{"formula": "monoclinic In4AlP4Sb(11-20) surface", "sg": "Cm", "case": "thickness t = 6.3 Å", "xc": "DFT (r2SCAN)", "electron affinity χ [eV]": 4.53}
{"formula": "monoclinic In2S2Se(0 0 1) surface", "sg": "C2/c", "case": "thickness t = 8.9 Å", "xc": "DFT (LDA)", "electron affinity χ [eV]": 4.96}
{"formula": "PbFCl-type GdOCl(1 0 0) surface", "case": "thickness t = 9.7 Å", "xc": "HSE03", "electron affinity χ [eV]": 1.38}
{"formula": "trigonal K3Cl2I(11-20) surface", "sg": "P-3m1", "case": "thickness t = 4.6 Å", "xc": "N12-SX", "electron affinity χ [eV]": 1.31}
{"formula": "monoclinic ZrSnS2Se2", "sg": "C2/m", "case": "ultrathin sheet, 3-layer", "xc": "r²SCAN-L", "electron affinity χ [eV]": 6.04}
{"formula": "orthorhombic Ag2CrGaF8(0 1 0) surface", "sg": "Cmmm", "case": "thickness t = 11.4 Å", "xc": "hybrid DFT (HSE06)", "electron affinity χ [eV]": 4.00}
{"formula": "InGaSeTe", "case": "Pb_In center in a sheet, on 1 of 9 sublattice sites", "xc": "hybrid DFT (HSE06)", "remark": "doubtful", "electron affinity χ [eV]": 4.34}
{"formula": "tetragonal Cs2MgCl4(1 0 0) surface", "sg": "I4/mmm", "case": "thickness t = 12.6 Å", "xc": "N12-SX", "electron affinity χ [eV]": 1.30}
{"formula": "InTe", "case": "ultrathin sheet", "xc": "DFT (r2SCAN)", "electron affinity χ [eV]": 3.86}
{"formula": "KLi2AsBr6", "sg": "R-3", "case": "(11-20) surface, 10.0 Å film", "xc": "PBEsol+D3", "electron affinity χ [eV]": 4.14}
{"formula": "monoclinic PbSnO3(1 0 0) surface", "sg": "C2/m", "case": "thickness t = 6.3 Å", "xc": "MVS", "electron affinity χ [eV]": 3.79}
{"formula": "RhAlCl6", "case": "Pt substituting for Rh in a sheet, 1 in 4", "xc": "HSEsol", "electron affinity χ [eV]": 5.00}
{"formula": "CaMnOS", "sg": "Cmc21", "case": "(100) surface, 7.5 Å film", "xc": "DFT (r2SCAN)", "remark": "not the ground state; doubtful: the cells may differ in a second way, such as a distortion that only some of them made, so their differences needn't come from the stated change", "electron affinity χ [eV]": 2.29}
{"formula": "monoclinic CaGeO3(0 0 1) surface", "sg": "C2/c", "case": "thickness t = 8.0 Å", "xc": "MS0", "electron affinity χ [eV]": 3.27}
{"formula": "trigonal Ga3AlPSb3(11-20) surface", "sg": "P3m1", "case": "thickness t = 4.2 Å", "xc": "DFT (r2SCAN)", "electron affinity χ [eV]": 3.74}
{"formula": "tetragonal Cd5SSe4(1 0 0) surface", "sg": "I-4m2", "case": "thickness t = 8.5 Å", "xc": "hybrid DFT (HSE06)", "electron affinity χ [eV]": 4.04}